{"compound": "NaHgF₃", "space_group": "R3c", "method": "r²SCAN+D3(BJ)-ATM", "remark": "doubtful", "hole eff. mass (directional harmonic avg.) [m_0]": 3.011}
{"compound": "Sn3Pt2S8Se2", "space_group": "P3m1", "system": "neutral S vacancy (site 3 of 8), 60-atom cell", "method": "rVV10", "calculated electronic gap between occupied and empty levels [eV]": 0.124}
{"compound": "HgZn₂Te₃", "space_group": "I4̄m2", "method": "PBEsol", "ΔHf [eV atom⁻¹]": -0.31}
{"compound": "trilayer nickelate La₄Ni₃O₈", "system": "W dopant on a Ni site (WNi) (site 1 of 2), 1 out of 6", "method": "HSE06", "remark": "doubtful: differences from other cells or methods may come from unequal k-meshes, smearings or other settings", "maximum atom-resolved spin moment [Bohr magnetons]": 1.379}
{"compound": "Mn2Fe", "space_group": "C2/c", "system": "(001) surface, 5.9 Å film", "method": "vdW-DF-cx", "remark": "doubtful: it includes the strain energy of another functional's geometry", "surface energy per unit area [J/m²]": 3.70}
{"compound": "IrAg₂CuAl₄", "space_group": "P3m1", "system": "neutral O in an interstitial position (Oᵢ), 32-atom cell, chemical potentials of the pure elements", "method": "LDA", "remark": "doubtful: it includes the strain energy of another functional's geometry", "defect formation energy [eV]": -2.93}
{"compound": "Sc₂MnCo₂Al", "space_group": "C2/m", "method": "AM05", "remark": "doubtful: it includes the strain energy of another functional's geometry", "mixing energy relative to Sc₂Mn₃Al and Sc₂Co₃Al in the R3̄m structure [meV/atom]": 5.005}
{"compound": "CsClF2", "space_group": "C2/m", "system": "S substituting for Cl, 1 in 8", "method": "LC-ωPBE", "calculated electronic gap between occupied and empty levels [eV]": 8.159, "net μ_spin per cell [Bohr magnetons]": 1, "maximum atom-resolved spin moment [Bohr magnetons]": 0.395}
{"compound": "MgHfZn₂", "space_group": "Fm3̄m", "system": "(110) facet, 4.6 Å thick", "method": "r2SCAN", "average nearest-neighbor distance [Å]": 2.745, "slab thickness d between the centres of the outermost atoms [Å]": 3.003, "shortest nearest-neighbor distance [Å]": 2.632}
{"compound": "CuC₂N₃", "space_group": "Cmcm", "system": "Ge dopant on a N site (GeN) (next to 1 C), 1 out of 24", "method": "MS0", "net μ_spin per cell [Bohr magnetons]": 1, "maximum atom-resolved spin moment [Bohr magnetons]": 0.178}
{"compound": "Na3YCl6", "space_group": "R-3", "method": "PBEsol", "G_VRH [GPa]": 9.33, "isotropic Young's modulus in the Voigt–Reuss–Hill (VRH) scheme [GPa]": 24.51, "elastic constant C11 [GPa]": 30.63, "elastic constant C12 [GPa]": 14.58, "elastic constant C13 [GPa]": 17.97, "elastic constant C33 [GPa]": 36.97}
{"compound": "Hf₅In", "space_group": "P6̄2m", "system": "(101̄0) facet, 18.8 Å thick", "method": "BEEF-vdW", "density of states within about 0.2 eV of the Fermi energy [states/eV per atom]": 0.982}
{"compound": "Sr2CrTaO6", "space_group": "I4/m", "system": "neutral O vacancy (4-fold site), 30-atom cell", "method": "PBEsol", "remark": "not the ground state", "calculated electronic gap between occupied and empty levels [eV]": 0.000}
{"compound": "Sc₄IrCu₂Zn", "space_group": "R3̄m", "system": "(101̄0) facet, 4.0 Å thick", "method": "rev-vdW-DF2", "calculated band gap [eV]": 0.00}
{"compound": "K₂HF", "space_group": "R3̄m", "method": "SevenNet-0 (machine-learned potential)", "lowest ω_opt(Γ) (< 0 if imaginary) [1/cm]": 91.99}
{"compound": "La₂AsTe", "space_group": "R3̄m", "method": "OFR2", "remark": "doubtful: it includes the strain energy of another functional's geometry", "ΔHf [eV atom⁻¹]": -1.80}